Calculated properties

formula & case & theory & result \\
\hline
gaseous CH2FCN⁻ & doublet, much stretched, anion of: fluoroacetonitrile & ωB97X-D3(BJ) & Hirshfeld atomic charge of F -0.59 e; Hirshfeld atomic charge of N -0.36 e; Hirshfeld spin population on the F atom 0.20; Hirshfeld spin population on the N atom 0.24 \\
gaseous C6H5F & name: fluorobenzene & ωB97X-D3(BJ) & Hirshfeld atomic charge of F -0.08 e; Hirshfeld net atomic charge of the C with no bonded H neighbors 0.06 e; sum of Hirshfeld atomic charges within each CH group 0.00 e \\